Crystal	Space group	Functional	Shear modulus [GPa]	Young's modulus [GPa]
TiGe	Pnma, orthorhombic	r²SCAN+rVV10	81	203
HfDy₂O₅	C2/c, monoclinic	r2SCAN meta-GGA	52	137
CuSmP₂	I4/mmm, tetragonal	r2SCAN meta-GGA	70	173
lead-tin yellow type I (SnPb₂O₄)	P4₂/mbc, tetragonal	r2SCAN meta-GGA	15	42
Sb₂Si₃O₉	P6₃/m, hexagonal	r²SCAN+rVV10	43	101
TaTl₃Se₄	I4̄3m, cubic	r²SCAN+rVV10	8	21
HoInS2	R-3m	r²SCAN+rVV10	28	71
1T-TaTe2	P-3m1	r²SCAN+rVV10	24	60